DFT results

SiNCl [Pca21]
functional: r2SCAN+rVV10
mean Bader charge (Si): 3.17 e
mean Bader charge (N): -2.39 e
mean Bader charge (Cl): -0.78 e

Co10 Cr1 Ga5 Mn4 [R3̄m, No. 166]
functional: r2SCAN
mean Bader charge (Cr): 0.74 e
mean Bader charge (Mn): 0.53 e
mean Bader charge (Co): -0.38 e
mean Bader charge (Ga): 0.19 e

Ag2 Ba1 Mg5 [Immm, No. 71]
functional: r2SCAN
mean Bader charge (Ba): 1.18 e
mean Bader charge (Mg): 1.00 e
mean Bader charge (Ag): -3.08 e

F6 Na2 W1 [P4₂/mnm, No. 136]
functional: r2SCAN+U
mean Bader charge (Na): 0.91 e
mean Bader charge (W): 2.75 e
mean Bader charge (F): -0.76 e

Dy1 Rb3 Tb2 Te6 [C2/m, No. 12]
functional: r2SCAN+rVV10
mean Bader charge (Rb): 0.78 e
mean Bader charge (Tb): 1.80 e
mean Bader charge (Dy): 1.80 e
mean Bader charge (Te): -1.29 e

C₆H₆BBrO₂ [P1̄, No. 2]
functional: r2SCAN+rVV10
mean Bader charge (C): -0.14 e
mean Bader charge (H): 0.26 e
mean Bader charge (B): 2.30 e
mean Bader charge (O): -1.45 e
mean Bader charge (Br): -0.10 e

Ti4CuGaC2 [P-6m2]
functional: r2SCAN
mean Bader charge (Ti): 1.51 e
mean Bader charge (Cu): -0.98 e
mean Bader charge (Ga): -0.96 e
mean Bader charge (C): -2.04 e

Cu1 Si2 Y1 Zn1 [I4̄m2, No. 119]
functional: r2SCAN
mean Bader charge (Y): 1.67 e
mean Bader charge (Cu): -0.29 e
mean Bader charge (Zn): 0.01 e
mean Bader charge (Si): -0.70 e

Ag1 Sc1 Zr2 [Pmma, No. 51]
functional: r2SCAN
mean Bader charge (Sc): 1.41 e
mean Bader charge (Zr): 0.03 e
mean Bader charge (Ag): -1.41 e

Au2 Pd1 Pt1 [R3m, No. 160]
functional: r2SCAN
mean Bader charge (Pd): 0.05 e
mean Bader charge (Pt): -0.07 e
mean Bader charge (Au): 0.01 e

B2 LuAu [Pm3̄m, No. 221]
functional: r2SCAN
mean Bader charge (Lu): 1.69 e
mean Bader charge (Au): -1.69 e

Mg3 Sc2 Zn3 [R3m, No. 160]
functional: r2SCAN
mean Bader charge (Sc): 1.30 e
mean Bader charge (Mg): 1.29 e
mean Bader charge (Zn): -2.16 e

Er1 Ge2 Rh2 [I4/mmm, No. 139]
functional: r2SCAN
mean Bader charge (Er): 1.71 e
mean Bader charge (Rh): -0.69 e
mean Bader charge (Ge): -0.16 e

Ru4 Y5 Zn1 [P4/mmm, No. 123]
functional: r2SCAN
mean Bader charge (Y): 1.50 e
mean Bader charge (Ru): -1.61 e
mean Bader charge (Zn): -1.06 e

Au3 Ca2 Y1 [Cmmm, No. 65]
functional: r2SCAN
mean Bader charge (Ca): 1.39 e
mean Bader charge (Y): 1.73 e
mean Bader charge (Au): -1.50 e

Zr3Ta [Pmmn]
functional: r2SCAN
mean Bader charge (Zr): 0.58 e
mean Bader charge (Ta): -1.75 e